Simulation summary

KZnB₃O₆ [#2], Bi dopant on a Zn site, 1-in-4 replacement; evGW0@r²SCAN; calculated E_LUMO − E_HOMO: 3.773 eV
ordered GeSe₀.₂₅Te₀.₇₅ [#13]; BEEF-vdW; electron effective mass: 0.09 mₑ
MgRh2Zn2 [P4/mbm], (100) surface, 6.9 Å film; LDA; mean density of states in a window of roughly ±0.2 eV centred on E_F: 0.540 states/eV per atom
CaRh2B2 [Fddd], (010) surface, 4.6 Å film; GGA-PBEsol; surface energy σ: 1.83 J/m^2